PW91 run on MgCl2 (P42/mnm), neutral Mg vacancy, under -1% of biaxial strain in the (001) plane, 24-atom cell, Mg-rich (remark: doubtful: it includes the strain energy of another functional's geometry) finished: formation energy = 7.52 eV
PBEsol run on dhcp Al (#194), neutral vacancy (site 2 of 2), relative to the pure elements, supercell of 36 atoms (remark: doubtful) finished: formation energy = 0.81 eV
PET-OMAD-S (machine-learned potential) run on NaPt3B (P6/mmm), neutral B interstitial, 30-atom cell, from the pure elements finished: formation energy = -0.32 eV
PBE+D3(BJ) run on MoVS3Te (#156), neutral S-on-Mo antisite defect, relative to the pure elements, supercell of 24 atoms finished: formation energy = 3.90 eV
PBE+D3(BJ) run on In3GaP4 (#1), neutral vacant P site (site 2 of 4), relative to the pure elements, supercell of 32 atoms (remark: doubtful: it includes the strain energy of another functional's geometry) finished: formation energy = 2.28 eV
PBE+D3(BJ) run on TaWS2Se2 (P3m1), neutral S vacancy (next to 3 Ta), 24-atom cell, from the pure elements finished: formation energy = 3.42 eV
PBEsol run on La2Al2I (#194), neutral vacant I site, relative to the pure elements, supercell of 30 atoms finished: formation energy = 4.00 eV
SevenNet-l3i5 (machine-learned potential) run on In3Ga2AlP6 (P3m1), neutral Ga interstitial, 36-atom cell, from the pure elements finished: formation energy = 2.34 eV
PBEsol run on In3GaP2As2 (#25), neutral In-on-P antisite defect (next to 2 Ga and 2 In), relative to the pure elements, supercell of 32 atoms finished: formation energy = 1.93 eV
PBEsol run on InGaN2 (#156), neutral vacant N site (next to 1 Ga and 3 In), relative to the pure elements, supercell of 36 atoms finished: formation energy = 1.53 eV
RPBE run on ZrSiC2 (#156), neutral Zr-on-Si antisite defect (site 1 of 3), relative to the pure elements, supercell of 36 atoms (remark: doubtful: it includes the strain energy of another functional's geometry) finished: formation energy = -0.70 eV
r2SCAN+D3(BJ) run on Al2TeSe (R3m), neutral Te vacancy, 28-atom cell, from the pure elements (remark: doubtful: it includes the strain energy of another functional's geometry) finished: formation energy = 2.22 eV
PBE run on GaAlP2 (#160), neutral Ga self-interstitial, relative to the pure elements, supercell of 28 atoms finished: formation energy = 3.48 eV
rev-vdW-DF2 run on GeSi5 (Imm2), neutral Si interstitial, 30-atom cell, Si-rich (remark: doubtful: it includes the strain energy of another functional's geometry) finished: formation energy = 3.88 eV
PBE run on CdInAlS4, neutral vacant S site (next to 3 Cd and 1 In) in a sheet, relative to the pure elements, supercell of 28 atoms finished: formation energy = 1.06 eV
PET-OMat-S (machine-learned potential) run on Sn2Si4C3Ge3 (#25), neutral vacant Si site (next to 4 C), relative to the pure elements, supercell of 24 atoms (remark: doubtful: the cell, or its vacuum, may be too small for this result) finished: formation energy = 3.46 eV
RPBE run on β-Si3N4 (#176), neutral vacant N site (site 2 of 2), in the silicon-rich limit, using a cell of 28 atoms (remark: doubtful: it includes the strain energy of another functional's geometry) finished: formation energy = 3.29 eV
PBE run on B2 ScAg (#221), neutral vacant Ag site, in the scandium-rich limit, using a cell of 32 atoms (remark: doubtful: it includes the strain energy of another functional's geometry) finished: formation energy = 0.87 eV
r2SCAN run on Ge2SiC (P-4m2), neutral C-on-Si antisite, 32-atom cell, from the pure elements finished: formation energy = 0.47 eV
PBEsol run on InAlS3 (#161), neutral Al self-interstitial, relative to the pure elements, supercell of 30 atoms (remark: doubtful: it includes the strain energy of another functional's geometry) finished: formation energy = 1.31 eV
LDA run on Ti2CN (#166), neutral vacant Ti site, relative to the pure elements, supercell of 28 atoms finished: formation energy = 6.44 eV
PBE run on cubic InN, neutral vacant N site, in the indium-rich limit, using a cell of 32 atoms finished: formation energy = 1.43 eV
revPBE run on PbGeSi14 (#111), neutral Li interstitial, relative to the pure elements, supercell of 32 atoms (remark: doubtful: it includes the strain energy of another functional's geometry) finished: formation energy = 0.30 eV
SCAN run on SnGe2SiO8 (#12), neutral Si-on-Ge antisite defect, relative to the pure elements, supercell of 36 atoms (remark: doubtful: it includes the strain energy of another functional's geometry) finished: formation energy = -2.82 eV
WC run on La2O3 (#191), neutral vacant La site, in the oxygen-rich limit, using a cell of 30 atoms (remark: doubtful: it includes the strain energy of another functional's geometry) finished: formation energy = 2.52 eV
SCAN run on Ga2AlAs3 (#156), neutral vacant As site (next to 1 Al and 3 Ga), relative to the pure elements, supercell of 24 atoms (remark: doubtful: it includes the strain energy of another functional's geometry) finished: formation energy = 3.66 eV
vdW-DF-cx run on Na2CuTiS4 (#187), neutral Cu-on-S antisite defect (next to 3 Cu), relative to the pure elements, supercell of 32 atoms (remark: doubtful: it includes the strain energy of another functional's geometry) finished: formation energy = 3.66 eV
PBE run on Al2AsP (#156), neutral vacant Al site (next to 1 As and 3 P), relative to the pure elements, supercell of 32 atoms (remark: doubtful: it includes the strain energy of another functional's geometry) finished: formation energy = 4.44 eV
r2SCAN run on SnSiGe2 (#156), neutral vacant Sn site (site 3 of 3), relative to the pure elements, supercell of 36 atoms (remark: doubtful: it includes the strain energy of another functional's geometry) finished: formation energy = 2.70 eV
PW91 run on GaAl6As5Sb2 (#8), neutral As-on-Sb antisite defect (next to 4 Al), relative to the pure elements, supercell of 42 atoms (remark: doubtful: it includes the strain energy of another functional's geometry) finished: formation energy = -1.04 eV
AM05 run on wurtzite ZnSe (#186), neutral C interstitial, in the zinc-rich limit, using a cell of 36 atoms (remark: doubtful: it includes the strain energy of another functional's geometry) finished: formation energy = 5.17 eV
r2SCAN+SOC run on ThSbSe (#129), neutral vacant Sb site, relative to the pure elements, supercell of 24 atoms (remark: doubtful: it includes the strain energy of another functional's geometry) finished: formation energy = 0.85 eV